Computed values

Calculations on substitutional Cl on the O site in amorphous In-Ga-O (In:Ga = 1:2) (O site originally coordinated by three Ga at 1.86, 1.87 and 2.06 Å, Fermi level at the CBM, relative to ½Cl$_2$ and ½O$_2$) with DD-PBE0 (remark: a learned potential made the glass; not checked against measurements; one site in one model; includes a lasting rearrangement of the glass) yield an energy of formation for charge state +1 of 1.88 eV and an energy of formation for charge state -1 of 2.75 eV. With r2SCAN + one-dimensional multiphonon theory with HSE06 coupling, we obtain for C at an interstitial site (C$_{i}$) in beta-silicon nitride [P6$_3$/m] (total spin moment of 1 μB in the -1 charge state and 0 μB in the -2 charge state, with a metastable structure in the -2 charge state) (remark: one vibration describes it poorly; from an extrapolated curve; other routes probably dominate; depends on where the coupling is taken; such values missed their lab check badly, and real capture can be far faster) a σ$_p$ (direct multiphonon, 300 K, q = -2) of 3.5e-18 cm². Calculations on a substitutional Sc impurity (Sc$_{C}$) in cubic diamond (carbon) (defect charge +1, concentration 1e20 cm⁻³, carrier-phonon scattering not included) with PBEsol (partly with r2SCAN force constants) + T-matrix and Boltzmann transport (remark: the same calculation in r2SCAN missed its lab check on dopants that give free carriers; rough, as its electronic state depends on the k-points; rough, as it relaxed to another structure than r2SCAN's; that move may be an artifact of one k-point; rough, as its distortion may be an artifact of one k-point) yield a LTC at 300 K with a 20 nm boundary MFP of 58.0 W m⁻¹ K⁻¹, a LTC at 300 K with a 100 nm boundary MFP of 137 W m⁻¹ K⁻¹ and a LTC at 300 K with a 1000 nm boundary MFP of 231 W m⁻¹ K⁻¹. With RPBE//rev-vdW-DF2, we obtain for CH$_3$N(CH)CHCN(CH$_2$)CH$_3$* + O* → CH$_3$N(C)CHCN(CH$_2$)CH$_3$* + OH* on Co(0001) (remark: close to its periodic image, so may depend on the cell's size) an activation energy relative to the separately adsorbed reactants of 1.29 eV. With r2SCAN+rVV10, we obtain for hydridodimethylaluminium adsorbed on bare Cu(111) (0.88 nm² cell) an adsorption-induced change in cell dipole moment, positive with the positive end outward of 0.10 e Å, a change in work function upon adsorption of -0.20 eV, a shift in the adsorption energy due to zero-point vibrations of 0.01 eV and an adsorption entropy ΔS$_{ads}$ at 250 °C and 1 bar, harmonic approximation of -161 J/(mol K). With r2SCAN-D4//ωB97X-D3(BJ), we obtain for the gas-phase dissociative ionization e⁻ + GaMe(NMe3) → Ga(NMe3) + CH3⁺ + 2 e⁻ (remark: not checked against measurements) a thermochemical threshold at 0 K of 12.58 eV. Calculations on a C atom (bonded to H and 2 C) of intact adsorbed hexafluoroacetylacetone (enol) on pristine monoclinic ZrO$_2$(-111) (coverage = 0.75/nm2) with PBEsol ΔSCF on r2SCAN+rVV10 geometries (remark: not checked against measurements; at best metastable, as a reacted form is lower) yield a C 1s core-level shift relative to C bonded to H and 2 C in gas-phase Hhfac of -2.28 eV. With rev-vdW-DF2, we obtain for trimethylaluminium on clean Mo(110) (not dissociated, surface concentration 0.89E14 cm-2) (remark: at best metastable, as a reacted form is lower in r2SCAN+rVV10) a shortest Al-Mo bond length between adsorbate and surface of 2.70 angstrom. Calculations on the gas-phase reaction Cu(dmap)2 → CuH(dmap) + CH3N(CH3)CH2C(CH3)O (dmap: 1-dimethylamino-2-propoxide) with PBE0-D3(BJ) yield a ν$_{imag}$ of the transition state (magnitude) of 400 cm-1, a C–H distance in the transition state, breaking bond of 1.533 angstrom, a Cu–O distance in the transition state, breaking bond of 2.644 angstrom and a Cu-H bond length in the transition state (forming bond) of 1.643 angstrom. Calculations on the dissociation of adsorbed cyclo[CH(SiCl$_2$)CHCHCHCH] into adsorbed Cp and SiCl$_2$ on the Si-terminated (112) surface of tetragonal MoSi$_2$ with rev-vdW-DF2 (remark: not checked against measurements; the surface itself rearranges) yield a ΔE of reaction with adsorbates at infinite separation of 0.63 eV. Calculations on the initial uptake of SiH4 with no inhibitor on Si(110), with one H on each top Si atom versus amorphous SiO2 with 4.1 OH per nm² (precursor pressure of 10 Pa) with transition-state theory on HSE06-D3(BJ)//r2SCAN+rVV10 (no better than guessing on published processes) (remark: r2SCAN+rVV10 missed its lab check on sticking probabilities; first steps on ideal surfaces, not a film's selectivity; one patch of a glass that a learned potential made; the slab has a lower form; this approach missed its lab check on selectivity; uptake on H-terminated Si(110) may be too low) yield a log10 of the uptake rate on H-terminated Si(110) over that on SiO2 (400 °C) of -7.3, a log10 of the uptake rate on H-terminated Si(110) over that on SiO2 (500 °C) of -6.1 and a log10 of the uptake rate on H-terminated Si(110) over that on SiO2 (600 °C) of -5.2. With LAK + Boltzmann transport with a constant mean free path, we obtain for simple cubic antimony (crystal structure from r2SCAN) (remark: the same calculation in r2SCAN missed its lab check; without dispersion, so weakly bound layers or chains may lie too far apart; the lattice has imaginary phonons at 295 K in one or more functionals) an apparent carrier conc. n$_{Hall}$ at 295 K (from magnitude of avg. R$_H$) of 24.8 ×10²² cm⁻³ and a ratio of Hall mobility to mean free path (in nm) at 295 K of 0.338 cm² V⁻¹ s⁻¹. With B2GP-PLYP-D3(BJ)//ωB97X-D3(BJ), we obtain for gaseous Rh(thd)(CO) (name: carbonyl(2,2,6,6-tetramethyl-3,5-heptanedionato)rhodium) (remark: not checked against measurements) a vertical ionisation energy (VIE) of 7.66 eV, an adiabatic IE of 7.52 eV, an EA_v of 1.40 eV, an electron affinity E(optimized neutral) − E(optimized anion) of 1.83 eV and a vertical detachment energy of the anion of 2.63 eV. With ωB97M-V//ωB97X-D3(BJ), we obtain for gaseous Sn(iPr)⁻ (anion of: isopropyltin) a lowest-energy spin multiplicity of 3. Calculations on the elementary step *AlH$_2$(acac) → *AlH$_2$ + *acac on the Al/Co termination of CoAl(110) (acac: acetylacetonate) with optB88-vdW//rev-vdW-DF2 (remark: the same calculation in rev-vdW-DF2 missed its lab check; a much lower path may exist) yield an activation energy from the adsorbed reactant of 1.94 eV and a transition-state energy referenced to the vapour-phase reactant of -1.43 eV. With ωB97X-D3(BJ), we obtain for gaseous TaI4 (name: tantalum tetraiodide) a r(Ta-I) (center to ligand) of 2.589 angstrom, a smallest ∠(I–Ta–I) of 107 degrees and a maximum I-Ta-I angle of 114 degrees. With PBEsol on HSE06 geometries, we obtain for the Al–N complex (Al$_{Ga}$–N$_{O}$) in IGZO (InGaZnO$_4$) [P2/m] (Ga and Zn ordered in rows, charge +2, spin 1/2, on the O site with 2 Ga and 2 Zn at a mean 1.99 Å, about Cs symmetry, nucleus: Ga with 5 O at 1.87 to 2.17 Å, 4.23 Å from the atom with the most spin, mean of 2 alike) a C$_Q$(⁶⁹Ga) of -9.36 MHz and a spin density integrated over the atom's Voronoi cell of 0.000 electrons. Calculations on an adlayer of C$_2$H$_4$ on the Si-terminated (011) surface of MnP-type RhSi (lattice parameters b < a < c) (1.58 nm² surface supercell) with RPBE//rev-vdW-DF2 (remark: not checked against measurements; a forced packing, past saturation; lies above a mixture of thinner and denser layers in rev-vdW-DF2) yield an E$_{ads}$ per adsorbate at 5.7 nm⁻² (average, negative = bound) of 0.04 eV. Calculations on an S atom (in ClOS; bonded to O and Cl) of reacted SOCl2 (split into ClOS (on Si) and Cl (on Ge)) on H/Si$_{0.5}$Ge$_{0.5}$(100)-(2×1) with two H per dimer, one on each atom (coverage = 0.82/nm2) with r2SCAN on r2SCAN+rVV10 geometries (remark: one random arrangement of the alloy; other products may be lower; less sure, as electrons probably drifted into a level that the hole pulls down) yield a Bader charge on S in the core-hole state, including the charge of the hole of 0.70 e and a ΔN$_{Bader}$ of the adsorbate (core-hole state minus ground state, overestimates charge transfer) of 0.38. Calculations on substitutional P on the O site (P$_{O}$) in ordered Hf$_{0.5}$Zr$_{0.5}$O$_2$ [P2$_1$] (ordered alloy, substitution at a 2a site surrounded by 2 zirconium, 1 hafnium and 1 oxygen atoms, on average 2.21 Å away) with DD-RSH-CAM (remark: a further charge may be stable; this method missed its lab check) yield a most positive stable charge of 5 e and a minimum stable charge state of -1 e. Calculations on amorphous indium zinc oxide (In:Zn = 5:1) with self-trapped holes forming a peroxide defect of charge +2 (in the few-Å vicinity of a VBM O atom, initially threefold coordinated (Zn 1.87 Å, Zn 1.88 Å, In 2.07 Å), electron chemical potential at the CBM, w.r.t. the pristine film) with HISS (remark: a learned potential made the glass; not checked against measurements, and a related check on crystals missed; one site in one model) yield an energy of formation for charge state +2 of 3.06 eV. Calculations on Pt on In's site in zinc-blende InP [F-43m] with DD-RSH-CAM yield a d$_{min}$(Pt–P), q = +1 of 2.31 angstrom, a Δr(Pt) from the lattice site, q = +1 of 0.18 angstrom, a d$_{min}$(Pt–P), q = 0 of 2.34 angstrom, a Δr(Pt) from the lattice site, q = 0 of 0.11 angstrom, a d$_{min}$(Pt–P), q = -1 of 2.31 angstrom and a Δr(Pt) from the lattice site, q = -1 of 0.02 angstrom. With HSE06 on r2SCAN+rVV10 geometries, we obtain for antipolar orthorhombic (Pbca) Hf0.5Zr0.5O2 with Ge on 6.25% of the cation sites (clamped to the polar phase's (111) plane at -3% biaxial strain, in its own lowest orientation, one quasi-random Hf15Zr15Ge2O64 cell) (remark: not checked against measurements) a calculated band-gap energy (counting any defect levels) of 5.27 eV. With PBEsol on r2SCAN geometries, we obtain for an extra La atom in hydrogenated amorphous silicon carbonitride (SiCN:H) with 39% H (charge +1, Fermi level at mid-gap, mean over cells' lowest sites) (remark: not checked against measurements; the glass is a bond-switching model) an incorporation energy with respect to bulk La of -0.57 eV and a solution energy relative to an isolated La atom of -5.31 eV.